| Formula | Space group | Case | Method | Remark | Result |
|---|---|---|---|---|---|
| NaCu3Te2 | R-3m | - | DFT-r2SCAN | doubtful: this method may have relaxed the cell to another structure than the given one | a 4.247 Å; lattice parameter c 23.73 Å; volumetric mass density 6.301 g/cm^3; average nearest-neighbor distance 2.704 Å |
| Sc2S | P63mc | external pressure of 1 GPa | MS0 | - | atomic volume 20.6 Å³/atom |
| Rb2ZrI3Br3 | R-3m | external pressure of 2 GPa | DD-r2SCANH | - | computed electronic band gap 3.37 eV |
| LiHg2AlSe4 | I-4 | - | DFT-PBEsol | - | minimum optical phonon frequency ω_min at the Γ point (imaginary modes negative) 28.51 cm^-1 |